[HSE06 hybrid DFT] PbFCl-type strontium fluoride iodide: theoretical band gap E_g = 5.47 eV
[GGA-PBE] tetragonal copper manganese arsenide: net magnetization = 0.00 μB/atom
[r2SCAN meta-GGA] NbCo2Zn [Fm-3m]: net magnetization = 0.00 μB/atom
[a learned potential, on a structure that the potential relaxed and DFT didn't] BeAlB6 [Imma]: volume after relaxation with a machine-learning interatomic potential instead of DFT = 8.26 Å^3/atom, MLIP formation energy (MLIP-relaxed structure, no DFT relaxation) = 0.169 eV per atom, MLIP energy above competing phases (MLIP-relaxed structure, no DFT relaxation) = 250 meV atom⁻¹
[r2SCAN+rVV10] CsLiMnSe2 [I-4m2]: largest local moment = 4.20 μ_B, μ_0M = 0.00 T, ferromagnetic stabilization energy relative to the lowest competing magnetic order = -101.9 meV per magnetic atom
[r2SCAN+rVV10] Te3O8 [C2]: ΔE_f = -1.03 eV per atom
[r2SCAN meta-GGA] NaBH4 (sodium tetrahydroborate) [Ama2]: calculated density = 1.04 g/cm³, cohesive energy of the solid = 3.13 eV per atom [measured: NaBH4 (Fm-3m): density 1.07 g/cm³]
[GGA-PBE] YbGa2 [P63/mmc]: calculated density = 8.35 g/cm³, energy relative to competing phases = -43 meV atom⁻¹, cohesive energy of the solid = 2.88 eV per atom, Fermi-level density of states = 0.37 per eV per atom
[GGA-PBE] LiVWO6 [Ama2]: theoretical direct gap E_g^dir = 2.22 eV
[r2SCAN+U] Ba3SrFeO5 [Cmcm]: ΔE_f = -2.59 eV per atom
[r2SCAN+U] CsMnCl4 [P21/c]: calculated density = 3.10 g/cm³, energy relative to competing phases = 51 meV atom⁻¹
[DD-r2SCANH with spin-orbit coupling] La2BeSi3O10 [P32]: theoretical band gap E_g = 8.71 eV
[r2SCAN meta-GGA] YMn6Sn5Ge [P-6m2]: largest local moment = 3.58 μ_B, μ_0M = 0.00 T, spin polarization ratio at the Fermi energy (absolute value) = 0.0 %, ferromagnetic stabilization energy relative to the lowest competing magnetic order = -23 meV per magnetic atom
[r2SCAN+rVV10] Ba2SnOS3 [Ama2]: energy relative to competing phases = 18 meV atom⁻¹
[GGA-PBE] LaRhAl4Si2 [P4/mmm]: ΔE_f = -0.63 eV per atom
[GGA-PBE] BaGeOS2 [P212121]: average volume per atom = 26.5 Å^3/atom